DFT results

According to r2SCAN+U, silver neptunium oxide (Ag₂NpO₄) in C2/m has an Ag 4d PDOS per atom integrated over occupied states of 9.7, an occupied Ag 4d band center relative to the valence band maximum of -2.46 eV, a Np 6d PDOS per atom integrated over occupied states of 1.7, an occupied Np 6d band center relative to the valence band maximum of -4.18 eV, a Np 5f PDOS per atom integrated over occupied states of 3.6 and an occupied Np 5f band center relative to the valence band maximum of -2.00 eV.
At the r2SCAN+rVV10 level, Sn₅GeCl₁₂ in C2/m shows a Cl 3p PDOS per atom integrated over occupied states of 5.4 and an occupied Cl 3p band center relative to the valence band maximum of -2.64 eV.
According to r²SCAN, yttrium rhodium aluminum germanide (Y₂RhAl₄Ge₂) in I4/mmm has an Y 4d PDOS per atom integrated over occupied states of 2.2, a centre of gravity of the occupied Y 4d states with respect to the Fermi energy of -2.56 eV, a Rh 4d PDOS per atom integrated over occupied states of 8.5, a centre of gravity of the occupied Rh 4d states with respect to the Fermi energy of -3.75 eV, an Al 3p PDOS per atom integrated over occupied states of 2.0 and a centre of gravity of the occupied Al 3p states with respect to the Fermi energy of -4.07 eV.
At the r²SCAN level, AgRhSnS4 in Imma shows a Sn 5p PDOS per atom integrated over occupied states of 1.9, a S 3p PDOS per atom integrated over occupied states of 4.6 and an occupied S 3p band center relative to the valence band maximum of -3.29 eV.